## tetragonal Yb2InGe2 [P4/mbm]
GGA-PBEsol results
Hubbard-I promotion energy of an f electron into empty conduction states: 6.4 eV

## rock-salt calcium telluride
HSEsol results
net magnetization: 0.00 μB per atom

## Sr2FeO3F [P4/nmm]
r2SCAN+U+rVV10 results
net magnetization: 0.00 μB per atom

## Li2MgCdBi2 [P-4m2]
HSE06 results
calculated minimum direct band gap: 0.35 eV

## cubic ordered Na3Ta0.5Nb0.5Se4 [F-43m]
HSE06 results
calculated minimum direct band gap: 3.39 eV
density: 2.37 g cm⁻³
decomposition energy (negative if stable): 0 meV atom⁻¹

## Sb2O5 [F-43m]
r²SCAN results
density: 4.69 g cm⁻³
decomposition energy (negative if stable): 335 meV atom⁻¹
cohesive energy Ec: 3.84 eV/atom
experiment: Sb2O5 (C2/c): density = 6.7 g/cm³, cohesive energy = 4.2 eV per atom

## trigonal NaLaAu2Si2 [P-3m1]
GGA-PBE results
cell volume per atom: 22.4 A^3/atom

## rhombohedral LiGeBr3 [R3c]
HSE06 results
calculated band gap: 3.51 eV

## rhombohedral LaMg2FeNi8 [R-3m]
r²SCAN results
largest atom-resolved magnetic moment: 2.88 μB
net magnetization: 0.41 T
magnitude of the spin polarization at the Fermi level: 64 %
energy gain of the FM state over the most stable alternative spin configuration: 78.5 meV per magnetic atom

## tetragonal Ti2V3N2H4 [I4/mmm]
GGA-PBE results
ΔEf: -0.73 eV/atom

## tetragonal TlCu2VO4 [P-421c], start: r²SCAN
G0W0 from r2SCAN results
lowest direct r2SCAN+G0W0 bandgap: 3.06 eV
energy difference between the lowest direct and fundamental quasiparticle gaps (G₀W₀, r²SCAN starting point): 0.21 eV

## orthorhombic Lu4BiO4I [Cmmm]
r²SCAN results
net magnetization: 0.00 μB per atom

## K2Be(SO4)2 [P3]
HSE06 results
cell volume per atom: 15.6 A^3/atom

## pilsenite (Bi4Te3) [R-3m]
HSE06 results
calculated band gap: 0.00 eV

## tetragonal SrLaAuO4 [I4mm]
HSE06 results
largest atom-resolved magnetic moment: 0.16 μB
net magnetization: 0.03 T
energy gain of the FM state over the most stable alternative spin configuration: 0.0 meV per magnetic atom

## monoclinic AuAc3O6 [P2/m]
r²SCAN results
cell volume per atom: 17.0 A^3/atom